DFT results

r2SCAN+rVV10//rev-vdW-DF2 run on Mo₂N(001) slab (β phase, Mo/N termination) with Mo(HCl)NCl₄ adsorbed (remark: the same calculation in rev-vdW-DF2 missed its lab check) finished: reaction energy to form it from solid molybdenum and gaseous HCl, NH₃ and H₂ = -6.62 eV
HSE06 on r2SCAN geometries run on single Ga interstitial in bond-switching amorphous SiO₂ of ordinary density, charge state q = +2, electron chemical potential at midgap, average over the cells' most stable sites (remark: not checked against measurements; the glass is a bond-switching model) finished: insertion energy relative to an isolated Ga atom = 0.92 eV
r2SCAN run on a-InGaZnO (In:Ga:Zn = 5:1:3), O atom (bonded to 1 In, 1 Ga and 2 Zn; 3.30 Å from the defect) at an O vacancy holding one H (charge -1; as H on metal; the missing O was bonded to 2 In, 1 Ga and 1 Zn; nearest metals In at 1.8 Å, In at 1.9 Å, In at 2.7 Å, In at 3.3 Å and Ga at 3.6 Å) (remark: such values missed their lab check; a learned potential made the glass; it may ionize in a larger cell; metals trap two of the electrons, and in HSE06 such forms are almost never as stable as charge +1) finished: oxygen-17 quadrupolar coupling C_Q = 2.36 MHz, asymmetry ηQ of the quadrupole coupling tensor = 0.61
PBEsol run on AlNi (Pm3̄m, #221), anti-site disordering, degree of long-range order η = 0.00, 1 for perfect order, 0 for a random alloy (remark: the lattice partly rebuilt itself on relaxing; a cell changed shape, which a film might not allow) finished: typical dNN(Al–Al) = 2.61 Å, typical distance d(Al–Ni) to the closest Ni atom = 2.39 Å, typical dNN(Ni–Ni) = 2.48 Å
rev-vdW-DF2 run on SiH₂SiH₂* → 2 SiH₂* on Mo(111) (remark: not checked against measurements) finished: reaction energy relative to isolated adsorbed species, without coadsorbate interactions = -1.34 eV
r2SCAN run on amorphous InGaZnO4 of low density (5.53 g/cm³), O atom (bonded to 1 In, 1 Ga and 1 Zn; to 2 In, 1 Ga and 1 Zn without the defect; 3.84 Å from the defect) at interstitial H (charge +1; as a hydroxyl; nearest metals Ga at 2.4 Å, In at 2.7 Å, Ga at 2.8 Å, Zn at 2.9 Å and Ga at 2.9 Å) (remark: not checked against measurements; a learned potential made the glass; without the cell's charged background, about 0.2 eV higher per unit of positive charge; with the core hole its sign may differ) finished: initial-state contribution to the O 1s binding energy shift from the average over O atoms in the defect-free film = 0.19 eV, initial-state chemical shift of the O 1s XPS binding energy from the same atom's defect-free value = -0.14 eV
r2SCAN run on MgO (Fm3̄m, #225), complex of substitutional boron on the magnesium site and interstitial hydrogen, charge +2, Cs symmetry, local vibrational mode: the 6th highest of 7 (remark: its lab check passed, but had no case like this) finished: change in harmonic wavenumber when the defect's boron-11 atom is replaced by boron-10 = 21.5 cm⁻¹
ωB97X-D3(BJ) run on transition state for the abstraction channel leading to GeCl₃ + SiCl₄ in the gas-phase reaction of GeCl₄ with SiCl₃, on the doublet surface finished: magnitude of the imaginary wavenumber = 350 cm⁻¹, q_Hirshfeld (first reactant fragment) = -0.04 e, net spin population (α − β) on the first reactant moiety = 0.44
PBEsol on r2SCAN+rVV10 geometries run on substrate-free ZrO₂ film 6 cation layers thick, cut parallel to the (100) plane of the monoclinic P21/c crystal, 1×2 surface cell, no adsorbates (remark: not checked against measurements) finished: specific surface energy (mean of both faces) = 1.60 J/m2, energy difference E − Em (m: bulk monoclinic P21/c phase) = 460.0 meV per cation, absolute value of the vacuum-level discontinuity across the film = 0.00 eV
harmonic transition-state theory on rev-vdW-DF2 run on reaction CH₃CHC* → CH₂CHC* + H* on Ru/Si-terminated CsCl-type RuSi(110) (remark: this method missed its lab check on barriers) finished: log10(k1/s⁻¹), forward step, T = 200 °C = -0.3, log10(k1/s⁻¹), forward step, T = 300 °C = 2.0, log10(k1/s⁻¹), forward step, T = 400 °C = 3.7, log10(k_rev/s⁻¹) at 300 °C, per site at unit coverages = 4.7
HSE06 run on hydrogen interstitial near the heterointerface of an amorphous Al₂O₃ film on amorphous In₃GaZn₂O₈, distance to interface 1 = 2.8 Å, in a-In₃GaZn₂O₈, CN(O) = 1 at q = +1, CN(In) = 1 and CN(Zn) = 1 at q = -1 (remark: one site in one model; one charge is only metastable; its depth differs with its charge; this method missed its lab check; includes rebonding) finished: 1D configuration coordinate offset ΔQ, charge states +1/0 = 9.6 amu^½ Å
r2SCAN ΔSCF on r2SCAN+rVV10 geometries run on bare alpha-Al₂O₃ (0001), C atom (in C4H12NSi; bonded to 2 H, N and C; one of 2 alike) of reacted SiH3(NEt2) (split into C4H12NSi (on Al and O) and H (on Al)), adsorbate coverage of 0.73 per nm² (remark: not checked against measurements; other products may be lower) finished: core-level C 1s binding-energy shift (relative to C bonded to 2 H, N and C in gaseous SiH3(NEt2)) = -0.33 eV, initial-state part of the C 1s shift (relative to C bonded to 2 H, N and C in gaseous SiH3(NEt2)) = 0.62 eV, final-state (screening) part of the C 1s shift (relative to C bonded to 2 H, N and C in gaseous SiH3(NEt2)) = -0.95 eV
optB88-vdW//rev-vdW-DF2 run on adlayer of dmap on Cu(111), 0.9 nm² cell, dmap: 1-dimethylamino-2-propoxide (remark: not checked against measurements; the surface itself rearranges; at best metastable in rev-vdW-DF2; a forced packing, past saturation) finished: mean energy of formation per adspecies at a surface density of 5.5 nm⁻², relative to CH₄, H₂O, NH₃ and H₂ gases = 5.07 eV
rev-vdW-DF2 run on the reaction SiH3N(CH3)2* → N(CH3)2* + SiH3* on Co/Si-terminated CoSi(100) (remark: it probably has a faster way to split) finished: stretched N-Si bond length in the TS geometry (bond breaking) = 2.64 Å, abs(ν_imag) at the TS, rigid slab = 22 cm⁻¹, net adsorbate charge at the transition state from Bader analysis = -0.38 e, ΔE_ZPE‡ for the forward reaction = -0.05 eV
r2SCAN run on In-substituted wurtzite Al₀.₆₇Sc₀.₃₃N (8.33% cation-site substitution), cell and ions relaxed to zero stress, single Al₂₈Sc₁₆In₄N₄₈ SQS cell finished: clamped static relative permittivity perpendicular to the c axis = 9.76, static dielectric constant along c at fixed strain = 12.99
DD-PBE0 run on Cl on O's site in amorphous In-Ga-Zn oxide (In:Ga:Zn = 1:1:2), mean over sites, Fermi level at the conduction band minimum, against ½Cl2 and ½O2 (remark: a learned potential made the glass; not checked against measurements; some of its traps are shallow in r2SCAN, and may ionise in a larger cell) finished: formation energy of the defect in the -1 charge state = 2.84 eV